First-principles data

formula; symmetry; case; method; remark; isotropic hyperfine parameter a for ²⁷Al [MHz]; ²⁷Al dipolar hyperfine coupling b (A∥ = a_iso + 2b) [MHz]
wurtzite AlN; P63mc; Mg on Al's site next to O on N's site, charge +1, spin 1/2, about Cs symmetry, nucleus: Al with 4 N at 1.87 to 1.91 Å, 1.91 Å from the atom with the most spin, mean of 2 alike; DD-PBE0 on HSE06 geometries; the isotropic part lacks core polarization; -25.5; 0.94
β-gallium oxide; C2/m; (Al_{Ga}–Li_{Ga}) defect complex, charge +1, spin 3/2, on the Ga site with 4 O at a mean 1.84 Å and the Ga site with 6 O at a mean 2.00 Å, about C1 symmetry, nucleus: Al with 6 O at 1.87 to 2.02 Å, part of the defect, 1.94 Å from the atom with the most spin; r2SCAN on HSE06 geometries; "the ground state is unsure; the isotropic part lacks core polarization"; -7.50; 0.35
α-Al2O3; R-3c; Pd on Al's site, charge -1, spin 1, about C3 symmetry, nucleus: Al with 6 O at 1.79 to 2.01 Å, 3.22 Å from the atom with the most spin, mean of 3 alike; hybrid DFT (HSE06); the isotropic part lacks core polarization; -1.60; 0.45
monoclinic IGZO (InGaZnO₄); P2/m; (Al_{Zn}–Li_{Zn}) defect complex, Ga and Zn ordered in rows, charge +1, spin 1/2, about C1 symmetry, nucleus: Al with 5 O at 1.80 to 2.09 Å, part of the defect, 4.14 Å from the atom with the most spin; PBEsol on HSE06 geometries; the isotropic part lacks core polarization; -0.68; 0.19
ordered Hf₀.₅Zr₀.₅O₂; Pc; (Al_{Zr}–V_{O}) defect complex, polar orthorhombic phase, Hf and Zr in alternate (001) planes, charge 0, spin 1/2, on the O site with 2 Hf and 2 Zr at a mean 2.19 Å, about C1 symmetry, nucleus: Al with 6 O at 1.90 to 2.14 Å, part of the defect, 3.8 Å from the atom with the most spin; hybrid DFT (HSE06); the isotropic part lacks core polarization; -0.03; 0.37
monoclinic zirconia; -; (Al_{Zr}–Si_{Zr}) defect complex, charge 0, spin 1/2, about C1 symmetry, nucleus: Al with 6 O at 1.87 to 2.02 Å, part of the defect, 4.98 Å from the atom with the most spin; DD-PBE0 on HSE06 geometries; "a lower, rearranged state exists; the isotropic part lacks core polarization"; 0.09; 0.31